| Compound | System | Theory | Remark | Zn 2p XPS BE shift variability between sites where the probed atom is Zn (1 SD, n = 9) [eV] |
|---|---|---|---|---|
| amorphous In-Ga-Zn oxide (In:Ga:Zn = 3:2:1) | metal atom (of those within 4 Å) whose 1s level changes most at an O vacancy (charge +2) | r²SCAN ΔSCF | not checked against measurements; a learned potential made the glass; most sites include a lasting rearrangement of the glass | 0.43 |